Calculated properties

With r2SCAN with HSE06 band edges, we obtain for interstitial Li in Ba3(PO4)2 (R-3m) (in the growth that favours it most) (remark: further charges may be stable) a formation energy with Fermi level in mid gap of 0.43 eV.
With DFT-r2SCAN, we obtain for PtBi2 on Ge(111) an interface energy of 0.61 J/m².
Calculations on an Al_i center in Li3AlN2 (lithium aluminum nitride) (Ia-3) (optimal growth conditions for forming the defect) with r2SCAN with HSE06 band edges (remark: further charges may be stable) yield a formation energy with Fermi level in mid gap of 2.77 eV.
Calculations on Ga1 Mg1 Pt2 Sr1 (I-4m2) with DFT-r2SCAN yield a field gradient Vzz (Pt) of -21.2 ×10²¹ V/m² and a field gradient's asymmetry (Pt) of 0.70.